Simulation summary

Within rev-vdW-DF2, α-zirconium nitride iodide is found to have a formation energy per atom of -1.51 eV atom⁻¹.

Within r2SCAN, monoclinic BaSrPH (P2_1/c, No. 14) is found to have an ion-clamped dielectric constant (r²SCAN) of 6.18.